{"formula": "CaSc2S4", "sg": "Pnma", "case": "at 300 K", "xc": "r2SCAN", "median group velocity vg of the heat carriers in the direction of maximum thermal conductivity [km/s]": 2.3, "median lifetime of heat-carrying phonons along the direction of highest thermal conductivity [ps]": 3.2}
{"formula": "Na₂Se₂", "sg": "P6₃/mmc, No. 194", "xc": "HSE06 with spin–orbit coupling", "ni(900 K) [per cm³]": 2.5e+16}
{"formula": "InGeSe", "sg": "R3̄m, No. 166", "case": "300 K", "xc": "r2SCAN+rVV10", "v_median of heat carriers along the axis of smallest κ [km/s]": 0.83, "median τ of heat-carrying phonons along the direction of lowest κ [ps]": 87}
{"formula": "RuLi₂F₆", "sg": "P4₂/mnm, No. 136", "xc": "r2SCAN and HSE06", "vibrational frequency with the highest IR intensity [cm⁻¹]": 552, "intensity of the strongest infrared line [km/mol]": 865, "sum of IR intensities [km/mol]": 3041, "largest ωLO among the polar modes [cm⁻¹]": 674}
{"formula": "SrMnPF", "sg": "P4/nmm", "xc": "r2SCAN", "root-mean-square displacement of Sr along one axis at 298 K [Å]": 0.089, "root-mean-square displacement of Mn along one axis at 298 K [Å]": 0.084, "root-mean-square displacement of P along one axis at 298 K [Å]": 0.085, "root-mean-square displacement of F along one axis at 298 K [Å]": 0.098}
{"formula": "Mn₂SrF₆", "sg": "P3̄1m, No. 162", "xc": "r2SCAN+U and HSE06", "largest ωLO among the polar modes [cm⁻¹]": 464}
{"formula": "ordered Mg₀.₂Zn₀.₈Se", "sg": "P3m1, No. 156", "xc": "r2SCAN", "calculated Eg of the non-polar reference phase [eV]": 1.72}
{"formula": "Rb2Ni(SO4)2·6H2O", "sg": "P21/c", "xc": "r2SCAN+U", "remark": "without LO-TO splitting", "top zone-centre optical mode [cm⁻¹]": 3481}
{"formula": "PtZnF₆", "sg": "R3̄, No. 148", "xc": "r2SCAN", "root-mean-square displacement of Zn along one axis at 0 K [Å]": 0.043, "root-mean-square displacement of Pt along one axis at 0 K [Å]": 0.030, "root-mean-square displacement of F along one axis at 0 K [Å]": 0.062}
{"formula": "Cd4Be3Si3O12Se", "sg": "P-43n", "xc": "r2SCAN", "vibrational contribution to the free energy at 50 K [meV/atom]": 85, "vibrational contribution to the free energy at 100 K [meV/atom]": 83, "vibrational contribution to the free energy at 200 K [meV/atom]": 74, "vibrational contribution to the free energy at 298 K [meV/atom]": 59, "vibrational contribution to the free energy at 600 K [meV/atom]": -21, "vibrational contribution to the free energy at 1000 K [meV/atom]": -178}
{"formula": "CdSrK₂Sb₂", "sg": "Pmc2₁, No. 26", "case": "hole carriers", "xc": "r2SCAN with spin–orbit coupling", "remark": "The undoped crystal's own electrons and holes change the coefficient by 10 μV/K or more up to 10¹⁸ per cm³ at 600 K and up to 10¹⁹ at 900 K, and the second set's often at heavier doping and lower temperature too. Those values hang on the gap, and on giving electrons and holes the same relaxation time. r2SCAN usually makes a gap too narrow. HSE06 gives these bands a gap of 0.73 eV", "Seebeck coefficient (1e+18 cm⁻³ doping, 600 K) [uV/K]": 525, "Seebeck coefficient (1e+19 cm⁻³ doping, 600 K) [uV/K]": 344, "Seebeck coefficient (1e+20 cm⁻³ doping, 600 K) [uV/K]": 168, "Seebeck coefficient (1e+21 cm⁻³ doping, 600 K) [uV/K]": 47}
{"formula": "MoW₂Te₂Se₄", "sg": "P3m1, No. 156", "xc": "r2SCAN and r2SCAN+rVV10", "largest ωLO among the polar modes [cm⁻¹]": 303}